Simulation summary

compound; symmetry; case; method; result
NiAs-type PtBi; P63/mmc; Sn substituting for Bi, 6.25% Sn; DFT (PBEsol); density of states within about 0.4 eV of the Fermi level 0.457 states/eV per atom
fluorite-type nickel disilicide; -; -; DFT (PBE); density of states within about 0.4 eV of the Fermi level 0.293 states/eV per atom
molybdenum mononitride; P63/mmc; -; RPBE; density of states within about 0.4 eV of the Fermi level 0.393 states/eV per atom
AuSrSi3; I4mm; point defect Pd_Au, +0.75% biaxial strain in the (001) plane (indexed on the ordered cell), 1 in 9; optB86b-vdW; density of states within about 0.4 eV of the Fermi level 0.273 states/eV per atom
Hf3TiN4; Pm-3m; -; SCAN; density of states within about 0.4 eV of the Fermi level 0.356 states/eV per atom
Ru2CaSrO6; I-42m; -; DFT-LDA; "density of states within about 0.4 eV of the Fermi level 0.692 states/eV per atom; spin polarisation near the Fermi level -11.59 %; largest spin moment on one atom 0.790 μB"
AuCu3Sn4; C2/m; Li substituting for Au, 1 in 4; r2SCAN meta-GGA; density of states within about 0.4 eV of the Fermi level 0.324 states/eV per atom
MnFeCo6Pt2Ni6; I-42m; -; DFT (PBEsol); "density of states within about 0.4 eV of the Fermi level 1.195 states/eV per atom; spin polarisation near the Fermi level -41.76 %; largest spin moment on one atom 2.738 μB; energy of mixing from FeCo3PtNi3 and MnCo3PtNi3 in the P-4m2 structure 0.449 meV/atom"
ordered MoS0.75Te1.25; -; point defect As_Te (site 2 of 5) in a sheet, dopant: As, 10%; DFT (PBEsol); density of states within about 0.4 eV of the Fermi level 0.396 states/eV per atom
Mg; R-3m; -; LAK; density of states within about 0.4 eV of the Fermi level 0.376 states/eV per atom
CrCTe; Pmn21; point defect N_C, dopant: N, 12.5%; DFT (PBE); "density of states within about 0.4 eV of the Fermi level 0.419 states/eV per atom; spin polarisation near the Fermi level 52.64 %; net spin moment of the cell 18.45 μB; largest spin moment on one atom 2.222 μB"
Al8C3Si3; P-1; neutral point defect V_Al (site 1 of 4), 28 atoms/cell; PBEsol+D3; density of states within about 0.4 eV of the Fermi level 0.216 states/eV per atom